DFT results

We ran HSE06 on r²SCAN geometries on an O atom (bonded to 1 In, 1 Ga and 1 Zn at 1.84 to 2.20 Å) in amorphous In-Ga-Zn oxide (In:Ga:Zn = 2:2:1) (defect-free, quenched sample 7) (remark: such values missed their lab check; a learned potential made the glass) and found that its electric quadrupole coupling constant C_Q of the O-17 nucleus is -3.39 MHz.
We ran r²SCAN+rVV10 on the etch step (*Si)SiBr3 → *SiBr + SiBr2(g) (SiBr2 leaving; once the site has reacted with 2 HBr) on H-terminated Si(100)-(2×1) (one H per dimer atom) (1.18 nm² cell) (remark: its k-points omit Γ, so the gap may be too wide) and found that its pre-reaction highest occupied energy level of the slab with respect to vacuum is -5.54 eV and its slab conduction band minimum (CBM) including surface states, relative to vacuum, before reaction is -3.73 eV.
When antimony on a rhodium site at a coherent twin boundary (CTB) on (111) in elemental rhodium (Rh) (space group Fm-3m, No. 225) is calculated with PBEsol on r²SCAN geometries (remark: not checked against measurements), the E_seg at the site nearest the fault plane, negative for binding is -0.040 eV and the ΔE_seg (most favorable site near the fault, negative = segregation favored) is -0.049 eV.
When Y on the Hf sublattice paired with a missing O atom at the 180° ferroelectric domain wall on (100) in polar orthorhombic (Pca2₁) Hf0.5Zr0.5O2 (with the tetragonal pattern kept and the polar layers in register, cations ordered in planes that alternate along c, charge +1, defect at (0, 0, 0) and (0.25, -0.25, -0.25) of the non-polar parent's cell, 3-fold O site, one defect per 51 Å² of wall) is calculated with PBEsol on r²SCAN+rVV10 geometries (remark: not checked against measurements; the wall slides freely from some places; the fixed cell favours places midway through a step; the wall is held partway through a step, so it depends on the defects' spacing; uncorrected for its images' field, which can attract the wall), the binding energy between defect and domain wall, E_b > 0 for attraction is 0.530 eV.
We ran r²SCAN with spin–orbit coupling on Hf3Cu4Si4 (space group Immm) (r2SCAN structure, axes a < b < c) and found that its G/A (ballistic) across (111) is 0.403 ×10¹⁵ S/m².
When an O atom (bonded to 1 Ga and 2 Zn; 3.58 Å from the defect) at interstitial H (charge +1; as a hydroxyl; nearest metals In at 2.5 Å, Ga at 2.6 Å, Ga at 2.7 Å, Zn at 2.7 Å and In at 3.0 Å) in amorphous InGaZnO4 is calculated with LAK on r²SCAN geometries (remark: such values missed their lab check; a learned potential made the glass), the electric quadrupole coupling constant C_Q of the O-17 nucleus is 4.41 MHz.
We ran r²SCAN molecular dynamics on one impact of a neutral 35 eV Ar atom on free sheet of graphene (incident along the normal, aimed at a point 0.1 Å from the middle of the widest gap between the top atoms, on a line that passes 1.32 Å from C at the top and 1.36 Å from C at the top, slab at 0 K, depths below the host's highest atom, negative above it) (remark: one trajectory, not a mean) and found that its ΔPE at 62.7 fs is 16.18 eV, its ΔPE at 85.6 fs is 15.79 eV, its ΔPE at 108.9 fs is 14.40 eV and its ΔPE at 150.5 fs is 15.76 eV.
We ran HSE on a Si dangling bond with two Ge back bonds and one Si back bond near the interface between a HfO2/SiO2 stack and Si0.75Ge0.25(001) strained to the Si lattice constant (0.6 Å into the Si0.75Ge0.25 from interface 4, the lower (001) face of Si0.75Ge0.25 against SiO2, Fermi level at the VBM of Si0.75Ge0.25, against H2 molecules) (remark: one site in one model; not checked against measurements) and found that its formation energy relative to the H-passivated site (q = +1) is 1.36 eV, its formation energy relative to the H-passivated site (q = 0) is 1.05 eV and its formation energy relative to the H-passivated site (q = -1) is 1.54 eV.
When the gas-phase reaction SiMe3(NMe2) + NH3 → SiMe2(NH2)(NMe2) + CH4 is calculated with transition-state theory on ωB97M-V//PBE0-D3(BJ) (remark: not checked against measurements; the barrier from the reactants' complex may be much higher), the log10 of the effective first-order rate constant in s⁻¹ for 100 Pa of coreactant at 200 °C is -21.4, the log10 of the effective first-order rate constant in s⁻¹ for 100 Pa of coreactant at 300 °C is -17.3 and the log10 of the effective first-order rate constant in s⁻¹ for 100 Pa of coreactant at 400 °C is -14.4.
We ran r²SCAN+rVV10 on a freestanding (100)-oriented antipolar Pbca HfO2 thin film with a thickness of 6 cation layers (indexed on a 10.0 × 5.2 × 5.0 Å cell, with 2 × (O replaced by NH) on each face per 26 Å² cell) (remark: the same calculation in HSE06 missed its lab check; sensitive to the arrangement of H; the k-mesh can miss a band edge) and found that its IE from the bulk valence band edge (two-face mean) is 6.34 eV.
When a full inhibitor layer of 1,3-diisopropylimidazol-2-ylidene (bound by IiPr → IiPr*) on amorphous Al2O3 with 7.2 OH per nm² (1.11 nm² cell, 0.9 molecules per nm²) is calculated with r²SCAN+rVV10 (remark: one more molecule would fit; one patch of a glass that a learned potential made; the slab has a lower form), the mean carbon-aluminum bond length to the surface is 2.12 Å, the mean net Bader charge of the largest adsorbed fragment per molecule is 0.03 e and the difference in cell dipole moment, inhibited minus uninhibited surface (positive if its positive end points outward) is 0.81 e Å.
When a free-standing (001) slab of polar orthorhombic (Pca21) Hf0.5Zr0.5O2 with 6 cation layers (polar axis c, Hf and Zr in alternate planes, with 1 × (O²⁻ added on the positive face and O²⁻ taken off on the negative face) per 26 Å² cell, faces named by its polarization as cut) is calculated with r²SCAN on r²SCAN+rVV10 geometries (remark: not checked against measurements; the film left that phase as it relaxed, and what it became depends on the search; rough, as the bare film leaves this phase), the per-pair energy of adding charges to the surfaces of the bare film (negative means energetically favourable) is -0.401 eV.
We ran PBE0-D3(BJ)//ωB97X-D3(BJ) on the gas-phase dissociative ionization e⁻ + ZnMe2(NH3) → ZnMe(NH3) + CH3⁺ + 2 e⁻ (remark: not checked against measurements) and found that its reaction threshold energy from thermochemistry at 0 K is 13.06 eV.
We ran r²SCAN-D4//ωB97X-D3(BJ) on electron-impact cracking of CoF(OH) gas to CoF⁺ + OH + 2e⁻ (remark: not checked against measurements) and found that its reaction threshold energy from thermochemistry at 0 K is 13.10 eV.
We ran r²SCAN on Ag migration by the vacancy mechanism in TiSi2 (space group Fddd) (on Si's site, paired with a vacancy of Si, axes a < b < c) (remark: not checked against measurements; activation energies built on it missed their lab check) and found that its migration barrier within the (001) plane is 1.03 eV, its upper limit on the migration energy for diffusion in all three dimensions is 1.25 eV and its maximum saddle-point energy of the dopant-moving jumps, with the lowest dopant–vacancy pair as zero is 0.81 eV.
We ran CCSD(T)//ωB97X-D3(BJ) on the gas-phase dissociation NiOF → NiO + F (remark: not checked against measurements; some of this molecule's thresholds have a large triples correction) and found that its bond dissociation energy D_0 is 4.57 eV.
We ran HSE on Pca2₁ Hf0.25Zr0.75O2 with 6.25% Sc on cation sites, compensated by vacancies on 1.56% of O sites (stress-free, one quasi-random Zr23Hf7Sc2O63 cell) (remark: not checked against measurements) and found that its bulk modulus K (VRH) is 208 GPa and its G_H is 105 GPa.
We ran r²SCAN+rVV10 on wurtzite AlN alloyed with Er at 4.17% of the cation sites (stress-free, one quasi-random Al46Er2N48 cell, uniform polarization reversal through the layered hexagonal structure) (remark: not checked against measurements) and found that its ferroelectric switching barrier is 223.6 meV per formula unit, its energy of the switched state relative to the initial state, with the dopant sites unchanged is 0.0 meV per formula unit and its switched charge density along c divided by two (P_s) is 131.8 μC/cm2.
When the 4-formula-unit perovskite SrTiO3 cell containing 2 In in place of Ti and 1 vacant O site (lowest arrangement found, stress-free, space group Cm, pseudocubic axes a ≤ b ≤ c) is calculated with PBEsol on r²SCAN+rVV10 geometries (remark: this method missed its lab check), the ε_∞,aa is 4.60, the electronic dielectric constant ε_∞ along b is 4.42 and the ε_∞ (E ∥ c) is 4.63.
When adsorbed cyclo[C(CH2CH3)(SiI3)CHCHCHCH] on the Si-terminated IrSi(011) surface (axes b < a < c) is calculated with r²SCAN+rVV10//rev-vdW-DF2 (remark: the same calculation in rev-vdW-DF2 missed its lab check on binding energies), the ΔG of adsorption at 200 °C and a pressure of 10 Pa, harmonic adsorbate model is -0.63 eV, the ΔG of adsorption at 300 °C and a pressure of 10 Pa, harmonic adsorbate model is -0.28 eV and the ΔG of adsorption at 400 °C and a pressure of 10 Pa, harmonic adsorbate model is 0.06 eV.
We ran ωB97M-V/SMD//B3LYP-D4 on the aqueous reaction Si(NH2)(NHSiH3)3 + H2O2 → NH3 + Si(OOH)(NHSiH3)3 (undissociated molecules at 1 mol/L in pure water, no explicit solvent) (remark: checked against only a few measurements) and found that its Gibbs free energy of reaction at 25 °C is -33.4 kJ/mol and its electronic reaction energy is -35.2 kJ/mol.
When the gas-phase oxidative addition RhCl(CO) + HCl → RhHCl2(CO) is calculated with ωB97M-V//ωB97X-D3(BJ) (remark: this method missed its lab check on transition metals' reaction enthalpies), the H(products) − H(reactants) at 298 K is -75.8 kJ/mol, the reaction free energy ΔG at 100 °C and 1 bar is -25.2 kJ/mol, the reaction free energy ΔG at 200 °C and 1 bar is -11.7 kJ/mol, the reaction free energy ΔG at 300 °C and 1 bar is 1.7 kJ/mol and the reaction free energy ΔG at 400 °C and 1 bar is 15.1 kJ/mol.
When the bimolecular oxidative-addition reaction between RhCl(PF3)(g) and CH4(g) producing RhH(CH3)Cl(PF3)(g) is calculated with transition-state theory with Eckart tunneling on ωB97M-V//ωB97X-D3(BJ) (remark: this method missed its lab check on rates; needs a change of spin, so may be far slower; may be far slower at low pressure), the high-pressure-limit log₁₀(reaction efficiency per collision) on the singlet PES at 100 °C is -6.0, the high-pressure-limit log₁₀(reaction efficiency per collision) on the singlet PES at 200 °C is -5.6, the high-pressure-limit log₁₀(reaction efficiency per collision) on the singlet PES at 300 °C is -5.3 and the high-pressure-limit log₁₀(reaction efficiency per collision) on the singlet PES at 400 °C is -5.0.
When Si-terminated NbSi2(10-12) with an adsorbed H atom is calculated with optB88-vdW//rev-vdW-DF2 (remark: the same calculation in rev-vdW-DF2 missed its lab check), the ΔE_f (vs. H2(g)) is -0.42 eV.
We ran one-shot HSE06 on r²SCAN+rVV10 orbitals and geometries on a free-standing (010) film of 6 cation layers cut from monoclinic (P21/c) ZrO2 (in-plane lattice relaxed, with areas as cut, bare) (remark: this method missed its lab check; the k-mesh can miss a band edge) and found that its IE from the bulk valence band edge (two-face mean) is 8.79 eV.
We ran RPBE//rev-vdW-DF2 on the reaction SiH(CH3)3* → SiH(CH3)2* + CH3* on Ir(111) (remark: not checked against measurements) and found that its surface reaction energy ΔE, each adsorbate in its own cell is -0.48 eV.
We ran HSE on substitutional Mn on the Zn site (Mn_{Zn}) in wurtzite zinc monoxide (space group P63mc, No. 186) (charge +2, spin 3/2, about Cs symmetry, nucleus: O with 1 Mn at 1.82 Å and 3 Zn at 2.04 to 2.12 Å, 1.82 Å from the atom with the most spin, mean of 2 alike) and found that its isotropic hyperfine parameter a for ¹⁷O is -12.0 MHz, its electron–nuclear dipolar coupling constant T for ¹⁷O (A∥ = A_iso + 2T) is -4.57 MHz, its ¹⁷O nuclear quadrupole coupling e²Qq/h is -2.11 MHz, its asymmetry parameter of the electric-field-gradient (EFG) tensor is 0.37, its ∫(ρ↑ − ρ↓) dV over the atom's Voronoi cell is 0.061 electrons and its s-projected spin magnetization within the atom's PAW sphere is 0.004 electrons.
When ScI2 adsorbed on Sc/Si-terminated ScSi(010) (axes c < a < b) is calculated with rev-vdW-DF2, the minimum adsorbate–surface Sc–Si distance is 2.61 Å, the shortest adsorbate-surface Sc-Sc bond length is 3.39 Å, the minimum adsorbate–surface I–Sc distance is 2.95 Å and the Sc–I bond length in the adsorbate is 2.83 Å.
When lone Co atom on a substrate-free h-BN monolayer having a divacancy (where it lands, in a periodic sheet of 70 atoms) is calculated with r²SCAN+rVV10, the HOMO energy relative to the vacuum level on the atom's side is -5.39 eV and the lowest unoccupied level relative to vacuum on the atom side is -3.83 eV.
When β-LuAlB4 (r2SCAN structure, axes c < a < b) is calculated with HSE06 + Boltzmann transport with a constant mean free path (remark: the same calculation in r2SCAN missed its lab check; so anisotropic that a polycrystal's value can lie far from the mean), the weak-field ordinary Hall coefficient at 295 K with the magnetic field along the a axis is -5.50 ×10⁻¹⁰ m³/C, the initial slope dρ_H/dB of the ordinary Hall resistivity for B ∥ b at 295 K (negative if electron-like) is 3.44 ×10⁻¹⁰ m³/C, the ordinary Hall resistivity per unit field ρ_H/B at 295 K for weak B along c (negative for electron-like conduction) is -3.49 ×10⁻¹⁰ m³/C and the orientationally averaged weak-field ordinary Hall coefficient at 295 K is -1.85 ×10⁻¹⁰ m³/C.
When Ni-doped, O-deficient tetragonal Hf0.5Zr0.5O2 (P42/nmc) with Ni on 9.38% of cation sites and compensating vacancies on 4.69% of O sites (stress-free, one quasi-random Zr15Hf14Ni3O61 cell) is calculated with r²SCAN+rVV10 (remark: the tetragonal cell is distorted, and is tetragonal only on average), the average Born effective charge of Ni is 2.17 e, the average Born effective charge of Hf is 5.18 e, the average Born effective charge of Zr is 5.28 e and the average Born effective charge of O is -2.60 e.
When the gas-phase reaction Ti(iPr)(NMe2)3 → TiH(NMe2)3 + propene is calculated with transition-state theory on PBE0-D3(BJ) (remark: not checked against measurements), the log10 of the HPL rate constant k∞ in s⁻¹ at 200 °C is -4.0, the log10 of the HPL rate constant k∞ in s⁻¹ at 300 °C is -1.0 and the log10 of the HPL rate constant k∞ in s⁻¹ at 400 °C is 1.0.